Simulation summary

* Sc2Ti2O7 (Fd-3m): G₀W₀@r2SCAN calculated excess of the least direct gap over the band gap by G0W0, before the exciton 0.04 eV
* CaBeO2 (I-42d): G₀W₀@r2SCAN calculated excess of the least direct gap over the band gap by G0W0, before the exciton 0.00 eV
* tetragonal AgAlSnSe₄ (#82): G₀W₀@r2SCAN calculated excess of the least direct gap over the band gap by G0W0, before the exciton 0.00 eV
* BaAl2GeS6 (P1): G₀W₀@r2SCAN calculated excess of the least direct gap over the band gap by G0W0, before the exciton 0.10 eV